First-principles data

With DFT (PBE), we obtain for HgZnSTe (R3m) (at 6 GPa) a min. optical phonon freq. at Γ (imag. as negative) of 24.53 cm-1.
With DFT (LDA), we obtain for a 2D sheet of Cs2S an average in-plane Young's modulus of the sheet of 11.23 N/m.
With HSEsol, we obtain for a 2D sheet of PbSe (-1.2% biaxial strain in its plane) an electron affinity χ of 3.13 eV.
Calculations on CsMgF3 (Pm-3m) with GW (G0W0@PBE) yield a theoretical VBM–CBM gap of 10.54 eV.
With DFT (PBEsol), we obtain for CoCuNi (P3m1) (on the lattice of CoPdNi) a nearest-neighbor distance averaged over all atoms of 2.506 Å and an average of the 12 shortest interatomic distances from the Cu site of 2.592 Å.
With rev-vdW-DF2, we obtain for MoSe4W (P-6m2, No. 187) (-2% biaxial strain in the (0001) plane) a unit-cell parameter a of 3.236 Å, a lattice constant c of 13.18 Å, a crystallographic density D_x of 8.273 g/cm3, a nearest-neighbor distance averaged over all atoms of 2.531 Å, a shortest center-to-vertex distance in the Mo coordination polyhedron of 2.527 Å and a largest Mo–ligand distance in the first coordination shell of 2.527 Å.
Calculations on Co3NiSi4 (R3) (-1.2% uniaxial strain along [0001]) with AM05 yield a theoretical VBM–CBM gap of 0.00 eV.
Calculations on wurtzite CdSe (P6_3mc, No. 186) with DFT (PBEsol) (remark: without LO-TO splitting) yield a maximum zone-center phonon frequency (no LO-TO splitting) of 186 cm-1.
With DFT (LDA), we obtain for Ga6InP2Sb5 (R3m, No. 160) an average volume per atom of 26.2 Å³ per atom.
Calculations on Mo4Nb3TaW4 (Cm, No. 8) (-3% uniaxial strain along [100]) with SevenNet-0 (machine-learned potential) yield an average volume per atom of 16.7 Å³ per atom.
With RPBE, we obtain for Ge3SiSn2 (Imm2, No. 44) (+0.5% biaxial strain in the (001) plane) a density of states N(E) averaged over approximately E_F ± 0.2 eV of 0.042 states/eV per atom.
Calculations on Ga4Pd4SrZr (P4mm, No. 99) with MACE-MPA-0 (machine-learned potential) yield a formation energy of -0.63 eV per atom.
Calculations on Co2Ni3Si10 (I4/mmm) (-2.25% biaxial strain in the (001) plane) with DFT (PBEsol) yield a density of states N(E) averaged over approximately E_F ± 0.4 eV of 0.171 states/eV per atom, a strain energy of 9.699 meV atom⁻¹ and an average in-plane stress (tensile positive) of -5.643 GPa.
Calculations on GeIr4Si3 (Pm, No. 6) with PET-OMat-S (machine-learned potential) yield a min. optical phonon freq. at Γ (imag. as negative) of 83.64 cm-1.
Calculations on HfO6Sr2Zr (P4mm, No. 99) with RPBE (remark: doubtful: it includes the strain energy of another functional's geometry) yield a ΔE relative to P4/mmm of -2.04 meV atom⁻¹.
Calculations on AuSb4 (C2/c, No. 15) with PBEsol+D3(BJ) (remark: doubtful: it includes the strain energy of another functional's geometry) yield a formation energy of 0.10 eV per atom.